Simulation summary

Compound, Symmetry, Method, Mean atomic volume [Å3/atom]
L12 Cu3Al, Pm-3m, DFT-LDA, 11.6